Calculated properties

We ran MVS on BaCuCrAs2 (space group I-4m2) and found that its density of states within about 0.2 eV of the Fermi energy is 0.385 states/eV per atom, its near-EF spin polarization is 99.99 % and its highest spin magnetic moment among all atomic sites is 3.322 μB.
We ran DFT-r2SCAN on Pb substituting for Cu in Ba2AuCuAs2 (space group P-6m2) (1 in 4) and found that its cell parameter a is 4.503 angstrom, its length of lattice vector c is 9.407 angstrom, its average of the 3 shortest interatomic distances from the doping site is 2.900 angstrom and its volumetric strain based on volume per atom is 3.939 %.
When Fe(Co)× in TaFeCo4 (space group F-43m, cubic) (24-atom supercell) is calculated with DFT-HSE06, the density of states within about 0.4 eV of the Fermi energy is 0.388 states/eV per atom, the near-EF spin polarization is -14.30 %, the total magnetization of the cell is 37.85 μB and the highest spin magnetic moment among all atomic sites is 3.259 μB.
We ran DFT-r2SCAN on HfAgCuIn(110) surface (space group F-43m, cubic) (6.9 Å thin film) and found that its mean NN distance is 2.754 angstrom, its slab thickness d between the centres of the outermost atoms is 5.265 angstrom and its minimum atomic pair distance r_min is 2.673 angstrom.